{"formula": "HfPb2Si3N8", "sg": "Pm", "xc": "r2SCAN meta-GGA", "remark": "doubtful: it includes the strain energy of another functional's geometry", "alloy formation enthalpy from the P-6 parent compounds Pb3Si3N8 and Hf3Si3N8 [meV per atom]": 0.267}
{"formula": "Hf2PbSi3N8", "sg": "Pm", "xc": "DFT (PBEsol)", "remark": "doubtful: it includes the strain energy of another functional's geometry", "alloy formation enthalpy from the P-6 parent compounds Pb3Si3N8 and Hf3Si3N8 [meV per atom]": 1.653}